DFT results

formula & case & functional & remark & E_removal (easiest site found, any ligands from the surface) [eV] \\
\hline
Si(100)-(2×1) surface with every dimer terminated by one H per atom, loaded with 5.1 HCl/nm² & removal of one surface atom as SiCl2(g), cell area 1.18 nm² & RPBE//r2SCAN+rVV10 & not checked against measurements; a rebuilt layer, which a real surface needn't reach; an upper bound & 1.09 \\
initially bare Cu(111), after adsorbing 27.3 O per nm² & removal of one surface atom as CuO(g), 0.66 nm² cell & rev-vdW-DF2//r2SCAN+rVV10 & not checked against measurements; a rebuilt layer, which a real surface needn't reach; an upper bound; its electronic state is in doubt & 5.23 \\
Si0.5Ge0.5(100)-(2×1), one H per dimer atom, with 0.8 H per nm² then replaced by F & removal of one surface atom as SiF(g), cell area 1.23 nm² & RPBE//r2SCAN+rVV10 & not checked against measurements; an upper bound; one random arrangement of the alloy & 5.08 \\
initially clean m-HfO2(001) with 5.7 HBr/nm² adsorbed (rearranged structure) & removal of one surface atom as H2O(g), cell area 1.05 nm² & HSE06//r2SCAN+rVV10 & not checked against measurements; a rebuilt layer, which a real surface needn't reach; an upper bound & 0.84 \\
initially bare Al(110), after adsorbing 17.8 Cl per nm² & removal of one surface atom as AlCl(g), 0.90 nm² cell & rev-vdW-DF2//r2SCAN+rVV10 & not checked against measurements; a rebuilt layer, which a real surface needn't reach; an upper bound & 2.30 \\